- trigonal Mn2TiS6 [P-3m1]: r²SCAN+rVV10, averaged at 300 K mean hole mass 0.83 mₑ